First-principles data

| Crystal | Symmetry | System | Method | Remark | Work function Φ [eV] |
|---|---|---|---|---|---|
| Ta4FePt(1 0 1) slab | P4/mcc | 5.9 Å film | DFT (r2SCAN) | - | 4.29 |
| MoPt6Ni5 | - | (001) slab, about 11 Å thick ({110} on the underlying tetragonal axes), with Fe for the outermost Ni | DFT-PBEsol | - | 5.13 |
| ZnIn2S4 | - | Cd substituting for In (4-fold site) in a sheet, 1 in 8 | DFT (r2SCAN) | doubtful | 5.85 |
| Ti2VSe6 | C2/m | atomically thin sheet, 1 layer | optB88-vdW | - | 5.73 |